{"compound": "monoclinic In3NPSb", "space_group": "Cm", "system": "neutral indium vacancy (site 5 of 6), 36-atom cell, from the pure elements", "method": "r2SCAN meta-GGA", "defect formation energy [eV]": 2.77}
{"compound": "monoclinic La4SnPTe2", "space_group": "P2/m", "system": "neutral tellurium-on-tin antisite, 32-atom cell", "method": "r2SCAN meta-GGA", "DOS near EF (about ±0.4 eV) [states/eV per atom]": 0.405}
{"compound": "monoclinic SrW2O6", "space_group": "C2/m", "method": "r2SCAN meta-GGA", "calculated minimum direct energy gap [eV]": 1.681}
{"compound": "orthorhombic Cu3AsTe4", "space_group": "Pmn21", "method": "DFT (PBEsol)", "remark": "without LO-TO splitting", "ω_max(Γ) [cm⁻¹]": 200}
{"compound": "(100)-oriented tetragonal BaMn2Ge2 surface", "space_group": "I4/mmm", "system": "6.0 Å film", "method": "DFT (PBEsol)", "average nearest-neighbor distance [Å]": 2.535, "film thickness measured between the outermost atomic centers [Å]": 4.516, "shortest interatomic distance [Å]": 2.314}
{"compound": "triclinic Ga4Al3Sb7", "space_group": "P1", "system": "neutral aluminum-on-gallium antisite (site 2 of 2), 28-atom cell", "method": "DFT (PBEsol)", "calculated maximum gap around the Fermi energy [eV]": 0.678, "calculated energy of the lowest unoccupied state relative to the highest occupied state [eV]": 0.678}
{"compound": "SrPtZn", "space_group": "P63/mmc", "method": "PET-OMat-S (machine-learned potential)", "remark": "without LO-TO splitting", "ω_max(Γ) [cm⁻¹]": 192}
{"compound": "(110)-oriented cubic MgScNiCu surface", "space_group": "F-43m", "system": "6.6 Å film", "method": "r2SCAN+rVV10", "work function Φ [eV]": 3.88}
{"compound": "orthorhombic Fe3Ni4Ga", "space_group": "Fmmm", "method": "PBEsol+DMFT", "largest long-lived d-shell local moment in the paramagnetic state [Bohr magnetons]": 2.150, "largest instantaneous d-electron local moment [Bohr magnetons]": 2.537}
{"compound": "(001)-oriented tetragonal InP surface", "space_group": "P42/mnm", "system": "14.6 Å film", "method": "DFT (PBEsol)", "electron affinity [eV]": 4.39, "experiment": "InP (F-43m): electron affinity 4.48 eV"}
{"compound": "orthorhombic Hf3Nb3Pd4Al6", "space_group": "Amm2", "method": "r2SCAN meta-GGA", "density [g/cm³]": 8.321, "average nearest-neighbor distance [Å]": 2.759, "unit cell dimension a [Å]": 6.044, "cell length b [Å]": 12.63, "lattice parameter c [Å]": 7.326, "mean interatomic distance between hafnium and its 12 nearest neighbouring atoms [Å]": 2.907}
{"compound": "HfTaFe4", "space_group": "F-43m", "method": "PBEsol+DMFT", "largest long-lived d-shell local moment in the paramagnetic state [Bohr magnetons]": 0.872, "largest instantaneous d-electron local moment [Bohr magnetons]": 2.003}
{"compound": "triclinic LaSeO3F", "space_group": "P-1", "method": "SevenNet-0 (machine-learned potential)", "heat of formation [eV/atom]": -2.44}
{"compound": "triclinic Hf2TiPd4As4", "space_group": "P1", "system": "neutral palladium-on-hafnium antisite (15-fold site), 33-atom cell, from the pure elements", "method": "DFT (PBEsol)", "defect formation energy [eV]": 2.38}
{"compound": "tetragonal CoSn2", "space_group": "I4/mcm", "system": "iridium substituting for cobalt, 1 in 8", "method": "HISS", "DOS near EF (about ±0.4 eV) [states/eV per atom]": 0.271}
{"compound": "CuAu-ordered CuInS2", "space_group": "P-4m2", "system": "Br substituting for S, 1 in 16", "method": "r2SCAN meta-GGA", "unit cell dimension a [Å]": 3.983, "lattice parameter c [Å]": 5.508, "mean distance between the dopant and its 4 nearest neighbours [Å]": 2.820, "relative change in mean atomic volume [%]": 2.976}
{"compound": "(110)-oriented cubic Sr2AuBi surface", "space_group": "Fm-3m", "system": "5.6 Å film", "method": "HSE06 hybrid DFT", "calculated minimum direct energy gap [eV]": 0.951}
{"compound": "tetragonal AgInSn2", "space_group": "P4/mmm", "method": "DFT (PBEsol)", "DOS near EF (about ±0.2 eV) [states/eV per atom]": 0.392, "mean magnitude of the group velocity on the Fermi surface [10⁵ m/s]": 9.559}
{"compound": "hexagonal TiNb2N3", "space_group": "P-6m2", "method": "r2SCAN meta-GGA", "DOS near EF (about ±0.2 eV) [states/eV per atom]": 0.386}
{"compound": "Be4B", "space_group": "P4/nmm", "method": "LAK", "DOS near EF (about ±0.4 eV) [states/eV per atom]": 0.076}
{"compound": "monoclinic Sr2Pt2Sn", "space_group": "C2/c", "method": "SevenNet-l3i5 (machine-learned potential)", "K0 [GPa]": 59}
{"compound": "(001)-oriented orthorhombic Ti5WRu6 surface", "space_group": "Immm", "system": "6.5 Å film", "method": "HSE06 hybrid DFT", "remark": "doubtful", "DOS near EF (about ±0.2 eV) [states/eV per atom]": 0.567}
{"compound": "(11-20)-oriented rhombohedral Sr2CuO2Br surface", "space_group": "R-3m", "system": "4.0 Å film", "method": "PBEsol+U+D3", "remark": "doubtful: it includes the strain energy of another functional's geometry", "surface energy γ [J/m²]": 0.83}
{"compound": "(001)-oriented perovskite YRuO3 surface", "system": "10.2 Å film", "method": "r2SCAN meta-GGA", "remark": "doubtful: a missing or small moment may come from starting with too little spin, or none", "work function Φ [eV]": 3.92}
{"compound": "monoclinic Hf3Ti2Se8Te2", "space_group": "Cm", "system": "2D form, 2 layers", "method": "rVV10", "remark": "doubtful", "work function Φ [eV]": 5.27}
{"compound": "β-KBH4", "method": "DD-RSH-CAM", "calculated maximum gap around the Fermi energy [eV]": 9.975, "calculated energy of the lowest unoccupied state relative to the highest occupied state [eV]": 9.975}
{"compound": "tetragonal Fe4Pd5", "space_group": "I4/mmm", "method": "optB88-vdW", "DOS near EF (about ±0.2 eV) [states/eV per atom]": 1.016, "spin polarization around the Fermi energy [%]": -65.25, "largest local spin magnetic moment μ_spin [Bohr magnetons]": 2.869}
{"compound": "CaPb2O2Cl2", "space_group": "C2/m", "system": "sheet, 2 layers", "method": "rVV10", "electron effective mass [m0]": 0.44}
{"compound": "Sc2Au2Zn3", "system": "(100) film, about 9 Å thick (on the ordered crystal's own axes)", "method": "HISS", "DOS near EF (about ±0.2 eV) [states/eV per atom]": 0.429}
{"compound": "triclinic InGa2AlP4", "space_group": "P1", "system": "germanium substituting for phosphorus (site 4 of 8), 1 in 16", "method": "DFT-LDA", "calculated maximum gap around the Fermi energy [eV]": 0.329, "calculated energy of the lowest unoccupied state relative to the highest occupied state [eV]": 0.000}
{"compound": "(110)-oriented tetragonal CrTiCN surface", "space_group": "P4mm", "system": "10.4 Å film", "method": "r2SCAN meta-GGA", "remark": "doubtful", "work function Φ [eV]": 3.81}
{"compound": "(10-10)-oriented rhombohedral Sc3Pt4In surface", "space_group": "R-3m", "system": "5.3 Å film", "method": "r2SCAN+SOC", "remark": "doubtful: it includes the strain energy of another functional's geometry", "surface energy γ [J/m²]": 1.37}